Calculated properties

Task: estimate the ωB97M-V//r2SCAN+rVV10 result for the etch step (*GeH)(*Si)2Si(OH) + HCl(g) → (*GeH)(*Si)SiCl(OH) + *SiH (HCl breaking the Si-Si back bond) on mixed OH/H termination of Si0.5Ge0.5(100), with OH on the dimer Si and H on the dimer Ge, on alternate sides of the row (at a site where one Si atom starts bonded to O at 1.66, Si at 2.35, Si at 2.37, Ge at 2.47 Å, 1.22 nm² cell) (remark: not checked against measurements; one random arrangement of the alloy).
Answer: reactant adsorption energy before reaction (negative means binding) -0.42 eV and E(product) − E(separated reactants) -0.75 eV

Q: What does r2SCAN+rVV10 give for the etch step (*Ge)GeBr3 + Cl2(g) → *GeCl + GeBr3Cl(g) (Cl2 breaking the last Ge-Ge back bond; once the site has reacted with 2 Br2) on dimerized Ge(100)-(2×1) with one terminal Ge-Br bond per dimer atom (1.28 nm² cell) (remark: includes the strain of a crowded layer; may include the relief of strain in an etched pit)?
A: The d(Ge–Cl) of the new bond in the product is 2.17 Å.

Task: estimate the harmonic transition-state theory on r2SCAN+rVV10//rev-vdW-DF2 result for the reaction AlH(CH3)2Cl* + Cu* → AlH(CH3)Cl* + Cu(CH3)* on Al/Cu-terminated η2-CuAl(001) (axes b < c < a) (remark: the same calculation in rev-vdW-DF2 missed its lab check on barriers; the saddle is only one stage's, and another may be higher; DFT didn't follow the whole path).
Answer: log₁₀(k1/s⁻¹), forward step, per site with θ = 1 for each adsorbed reactant, T = 200 °C 6.0, log₁₀(k1/s⁻¹), forward step, per site with θ = 1 for each adsorbed reactant, T = 300 °C 7.1, log₁₀(k1/s⁻¹), forward step, per site with θ = 1 for each adsorbed reactant, T = 400 °C 7.8 and base-10 logarithm of the per-site reverse rate constant in s⁻¹ at 300 °C and unit coverages 1.3

Task: estimate the HSE06 result for germanium incorporated on the zirconium sublattice adjacent to tantalum incorporated on the zirconium sublattice in monoclinic ZrO2 (charge 0, spin 1/2, about C1 symmetry, nucleus: Zr with 7 O at 2.05 to 2.28 Å, 3.65 Å from the atom with the most spin) (remark: not checked against measurements; this charge is never the stable one).
Answer: e²qQ/h (⁹¹Zr) -20.4 MHz and electric field gradient asymmetry parameter 0.76

Q: What does PBE0-D3(BJ)/SMD//B3LYP-D4 with no outer waters and a literature proton hydration energy give for the aqueous half-reaction [Ni(NH3)(H2O)5]³⁺ + e⁻ ⇌ [Ni(NH3)(H2O)5]²⁺ (remark: the same calculation in ωB97M-V/SMD missed its lab check; the method's mean absolute error on like measurements is 0.38 V)?
A: The standard-state reduction potential referenced to SHE is 3.17 V.

Task: estimate the r2SCAN result for an O atom (bonded to 3 In and 1 Ga at 1.96 to 2.24 Å) in amorphous In-Ga-Zn-O (In:Ga:Zn = 3:2:1) (defect-free, quenched sample 7) (remark: such values missed their lab check; a learned potential made the glass).
Answer: C_Q(¹⁷O) -1.16 MHz and quadrupolar asymmetry parameter ηQ 0.69

Q: What does HSE06 ΔSCF give for an In atom (bonded to 1 N at 2.07 Å and 4 O at 2.12 to 2.21 Å; bonded to the added N; 1.2 Å into the amorphous InGaZnO4 from the interface) at an O vacancy with 2 N in place of 2 O beside it (charge 0; 2.6 Å into the amorphous InGaZnO4 from the interface) in a stack of bilayer model 2 of a-SiO2 on top of a-InGaZnO4 (remark: atoms' shifts narrowly missed their lab check; one small model of the interface; includes a wider rearrangement of the stack; atoms move off their sites)?
A: The indium 3d binding energy minus its average over the interior of the amorphous InGaZnO4 lacking the defect is -0.16 eV.

Q: What does HSE06+D3(BJ) give for an O vacancy plus H close to the interface between amorphous SiO2 and a MoS2 monolayer (1.8 Å into the amorphous SiO2 from interface 1) (remark: one site in one model; includes a wider rearrangement of the stack; not checked against measurements)?
A: The binding energy (positive if bound) relative to interstitial H 5.1 Å into the amorphous SiO2 (Fermi level at the VBM of monolayer MoS2) is 0.23 eV and the binding energy (positive if bound) relative to interstitial H 5.1 Å into the amorphous SiO2 (Fermi level at the CBM of monolayer MoS2) is 1.28 eV.